With PBE, we obtain for a neutral silicon interstitial in Si3GeSn2 (space group Imm2) (30-atom simulation cell) a density of states within about 0.4 eV of the Fermi level of 0.169 states/eV per atom.
Calculations on Mn3ReNi8In4 (space group Pm-3m) with PBE yield a density of states within about 0.4 eV of the Fermi level of 0.836 states/eV per atom, a spin polarisation near the Fermi level of -8.60 %, a largest spin moment on one atom of 3.620 μB and an energy of mixing from MnNi2In and ReNi2In in the Fm-3m structure of -13.53 meV/atom.
With LDA, we obtain for a neutral Se vacancy (next to 1 Mo and 2 Ti) in TiMo3S4Se4 (space group Pmm2) (24-atom cell) a density of states within about 0.4 eV of the Fermi level of 0.209 states/eV per atom.
With LDA, we obtain for tantalum replacing niobium in TiNbGe4 (space group F222) (Ta doping level: 16.7%) a density of states within about 0.4 eV of the Fermi level of 0.362 states/eV per atom.
Calculations on Th3Al2 (space group P4/mbm) with r²SCAN+SOC yield a density of states within about 0.4 eV of the Fermi level of 1.012 states/eV per atom.
With WC, we obtain for gallium replacing aluminum in InAlAsSb (space group R3m) (1 in every 7 substituted) a density of states within about 0.4 eV of the Fermi level of 0.066 states/eV per atom.
Calculations on rock-salt InN (space group Fm-3m) with PBE+D3 yield a density of states within about 0.4 eV of the Fermi level of 0.031 states/eV per atom.
With AM05, we obtain for Fe2Co3MnNi2 (space group Pmmm) a density of states within about 0.4 eV of the Fermi level of 1.172 states/eV per atom, a spin polarisation near the Fermi level of -12.52 % and a largest spin moment on one atom of 2.874 μB.
With WC, we obtain for HfZr2N3 (space group P-3m1) a density of states within about 0.4 eV of the Fermi level of 0.309 states/eV per atom.
Calculations on lead replacing tantalum in ordered Nb0.5Ta0.5Si (space group Pmm2) (1 in every 8 substituted) with r2SCAN yield a density of states within about 0.4 eV of the Fermi level of 0.411 states/eV per atom.
With PBE, we obtain for LiAg (space group R-3m) a density of states within about 0.4 eV of the Fermi level of 0.344 states/eV per atom.
With r2SCAN, we obtain for boron replacing carbon in W2C (space group Pbcn) (1 in every 8 substituted) a density of states within about 0.4 eV of the Fermi level of 0.434 states/eV per atom.